crystal, system, functional, remark, result
cubic rocksalt (B1) AlN with 16.7% indium substitution on the cation sublattice, "cell and ions relaxed to zero stress, single Al40In8N48 SQS cell", r²SCAN+rVV10, not checked against measurements, unit-cell edge length a 4.162 Å
rutile-type TiO2, "(110) film at -1% biaxial strain, space group Cmmm, the ideal rutile cell's axes a ≤ b", DFT-LDA, not checked against measurements; its symmetry isn't settled, unit-cell edge length a 4.537 Å; b-axis length 4.537 Å; cell parameter along the c axis 2.890 Å; V per formula unit 29.75 Å3; maximum deviation of the cell angles from 90° 0.8 degrees
"Ge-substituted Pca2₁ ZrO2, 6.25% of cation sites", "cell and ions relaxed to zero stress, single Zr30Ge2O64 SQS cell", r2SCAN meta-GGA, not checked against measurements, unit-cell edge length a 5.318 Å; b-axis lattice constant 5.053 Å; unit-cell edge c 5.082 Å
TiO2 in the anatase structure with 1 Ti vacancy accompanying 4 Ti-site Ta per 12 formula units, "lowest in energy of the arrangements tried, cell shape and volume relaxed, space group P1, parent anatase cell axes with a ≤ b", DFT-LDA, not checked against measurements, unit-cell edge length a 3.805 Å; b-axis length 3.828 Å; cell parameter along the c axis 9.444 Å; V per formula unit 34.39 Å3; maximum deviation of the cell angles from 90° 0.2 degrees
rutile-type TiO2–HfO2 superlattice with (001) interfaces, "period: 2 + 2 cation planes, stress: 0, space group: P-421m, axes: ideal rutile, a ≤ b", DFT-LDA, not checked against measurements; functionals give different space groups, unit-cell edge length a 4.674 Å; b-axis length 4.674 Å; cell parameter along the c axis 3.060 Å; V per formula unit 33.42 Å3
rock salt GaN with Zn on 25% of the cation sites and Hf on 25% of the cation sites, "stress-free, one quasi-random Ga24Zn12Hf12N48 cell", r2SCAN meta-GGA, not checked against measurements, unit-cell edge length a 4.364 Å
wurtzite-structure GaN containing 25 at.% beryllium and 25 at.% tin relative to total cations, "cell and ions relaxed to zero stress, single Ga24Be12Sn12N48 SQS cell", HSE06 hybrid DFT, not checked against measurements, unit-cell edge length a 3.180 Å; unit-cell edge c 5.130 Å
wurtzite GaN with Sc on 20.8% of the cation sites, "stress-free, one quasi-random Ga38Sc10N48 cell", HSE06 hybrid DFT, -, unit-cell edge length a 3.257 Å; unit-cell edge c 5.205 Å